Calculated properties

According to HSE06, a vacancy on the O sublattice complexed with C on the O site in monoclinic hafnium oxide in P21/c (charge -1, spin 1/2, on the O site with 4 Hf at a mean 2.20 Å and the O site with 3 Hf at a mean 2.08 Å, about C1 symmetry, nucleus: Hf with 7 O at 2.05 to 2.26 Å, 3.37 Å from the atom with the most spin) (remark: hardly checked against measurements for such a metal; the orbital term is left out, and may be large; the isotropic part lacks core polarization) has a smallest-magnitude principal value of the ¹⁷⁷Hf hyperfine tensor of 18.6 MHz, a ¹⁷⁷Hf principal hyperfine coupling constant (middle by magnitude) of 19.2 MHz and a ¹⁷⁷Hf A-tensor eigenvalue of largest magnitude of 20.2 MHz.